Be2CaB2O6 (space group P1, triclinic) by a learned potential, on a structure that the potential relaxed and DFT didn't -> MLIP formation energy (MLIP-relaxed structure, no DFT relaxation) -3.003 eV per atom, energy relative to competing phases from a machine-learning potential, on a geometry optimized with the potential but not with DFT 95 meV/atom